Calculated properties

Within rVV10, B2NSb in P-3m1 is found to have a density of 4.911 g/cm^3, a mean nearest-neighbor separation of 1.819 Å, a lattice parameter a of 2.824 Å, a lattice constant c of 15.41 Å and an average Sb-site bond length (3 nearest neighbors) of 2.404 Å.